Simulation summary

At the PET-MAD-S 1.6 (machine-learned potential) level, MgZn2WN4 (space group I-42m) shows a c44 of 91.57 GPa, a Poisson's ratio (Voigt–Reuss–Hill average) of 0.294, a longitudinal wave velocity of the polycrystalline aggregate of 5.934 km s⁻¹, a transverse acoustic velocity vT in polycrystalline form of 3.205 km s⁻¹ and a Debye temperature (elastic) of 461.0 K. According to PET-MAD-S 1.6 (machine-learned potential), trigonal RbAgHfF6 (space group No. 149) has a c44 of 11.39 GPa, a Poisson's ratio (Voigt–Reuss–Hill average) of 0.361, a longitudinal wave velocity of the polycrystalline aggregate of 2.782 km s⁻¹, a transverse acoustic velocity vT in polycrystalline form of 1.296 km s⁻¹ and a Debye temperature (elastic) of 159.9 K.